Calculated properties

Ti2SiGe (space group Pmmm), -1.5% biaxial strain in the (001) plane
functional: PET-OMAD-S (machine-learned potential)
E_strained − E_unstrained: 5.075 meV per atom
mean in-plane stress σ_∥ (positive = tensile): -3.486 GPa

pyrite-type cobalt diselenide, -1% [111] uniaxial strain
functional: PET-MAD-S 1.6 (machine-learned potential)
E_strained − E_unstrained: 0.692 meV per atom
tension-positive uniaxial stress: -1.367 GPa

Tl3VSe4 (space group I-43m), -3% biaxial strain in the (001) plane
functional: PET-MAD-S 1.6 (machine-learned potential)
E_strained − E_unstrained: 9.103 meV per atom
mean in-plane stress σ_∥ (positive = tensile): -1.661 GPa

zinc-blende gallium monoarsenide, +4.5% [110] uniaxial strain
functional: GGA-PBE
E_strained − E_unstrained: 13.58 meV per atom
tension-positive uniaxial stress: 4.051 GPa

cubic NaLi7O4 (space group P-43m), under +3% shear between [110] and [001]
functional: GGA-PBE
E_strained − E_unstrained: 0.439 meV per atom
tangential stress: 0.495 GPa

cubic boron monophosphide, -3% [111] uniaxial strain
functional: DFT-LDA
E_strained − E_unstrained: 14.16 meV per atom
tension-positive uniaxial stress: -13.60 GPa

wurtzite gallium mononitride, under +3% shear between [1-100] and [0001]
functional: GGA-PBE
E_strained − E_unstrained: 2.994 meV per atom
tangential stress: 2.684 GPa

trigonal MgBrI (space group P3m1), +0.8% [11-20] uniaxial strain
functional: DFT-LDA
E_strained − E_unstrained: 0.245 meV per atom
tension-positive uniaxial stress: 0.396 GPa